DFT results

half-Heusler HoNiBi, (110) surface, 4.5 Å film
functional: v2-sregTM
remark: doubtful
work function: 3.36 eV

Au2 Y3 Zn1 (space group P4/mmm, #123), (110) surface, 7.5 Å film
functional: HSEsol
work function: 3.48 eV

MgRh2, (10-10) film, about 13 Å thick, with Al for the outermost Mg
functional: HSE06 hybrid DFT
work function: 4.51 eV

Pd4 Si2 Sr1 (space group P4_2/mnm, #136), (001) surface, 3.8 Å film
functional: r2SCAN meta-GGA
work function: 3.63 eV

Mn1 Nb1 Ru1 Ti1 (space group P4mm, #99), (110) surface, 19.3 Å film
functional: r2SCAN meta-GGA
work function: 4.54 eV

La3Rh2AgIn3 (space group P-62m), (10-10) surface, 13.1 Å film
functional: DFT (PBEsol)
work function: 2.78 eV

Ag1 Pd2 V1 (space group P4/mmm, #123), (110) surface, 9.8 Å film
functional: rVV10
work function: 4.82 eV

Nb4RhPt3 (space group P4/mmm), (110) surface, 3.9 Å film
functional: HSE06 hybrid DFT
work function: 4.25 eV

AlB2-type yttrium diboride, (10-11) surface, 11.4 Å film
functional: DFT-LDA
work function: 3.49 eV

Ca1 Pd4 Sn2 (space group I4/mcm, #140), (101) surface, 8.7 Å film
functional: optPBE-vdW
work function: 4.30 eV

Al1 Ca1 Si1 Zn2 (space group I-4m2, #119), (100) surface, 10.0 Å film
functional: rev-vdW-DF2
work function: 4.03 eV

Bi1 Sb3 Se1 Te5, neutral Bi on the Te site (site 3 of 5) in a sheet, 20-atom cell
functional: DFT (PBEsol)
remark: doubtful
work function: 4.89 eV

Au2 Ca1 Mg1 (space group R-3m, #166), (11-20) surface, 11.6 Å film
functional: r2SCAN+SOC
work function: 3.59 eV

Mn2 Pt5 Zn1 (space group Pbam, #55), (100) surface, 10.9 Å film
functional: HSE06 hybrid DFT
work function: 4.53 eV

hcp barium, (0001) surface, 7.1 Å film
functional: r2SCAN meta-GGA
work function: 2.28 eV
expt.: Ba (Im-3m): work function = 2.48 eV (polycrystal, photoelectric)

WMoGe4 (space group P4/mmm), (110) surface, 9.3 Å film
functional: HSE06 hybrid DFT
work function: 4.33 eV

Au1 Ru4 Sc5 (space group P4/mmm, #123), (110) surface, 6.8 Å film
functional: r2SCAN meta-GGA
work function: 4.13 eV

Sr2InSn (space group P21/m), (100) surface, 18.7 Å film
functional: DFT (PBEsol)
work function: 3.10 eV

Sc5SnBi4 (space group I4/m), (110) surface, 6.6 Å film
functional: DFT (PBEsol)
work function: 4.37 eV

TaWMo2 (space group P4/mmm), (110) surface, 9.0 Å film
functional: DFT (PBEsol)
work function: 4.70 eV

Al6 Os1 Re1 U4 (space group P-3m1, #164), (10-10) surface, 9.0 Å film
functional: r2SCAN meta-GGA
remark: doubtful
work function: 3.69 eV

Ru3 Si2 V1 (space group P4/mmm, #123), (110) surface, 6.2 Å film
functional: r2SCAN meta-GGA
work function: 4.79 eV

AgCu5 (space group Cmmm), (010) surface, 16.4 Å film
functional: DFT (PBEsol)
work function: 4.61 eV

Al5 Co1 Cu1 (space group R3m, #160), (11-20) surface, 7.0 Å film
functional: DFT (PBEsol)
work function: 4.21 eV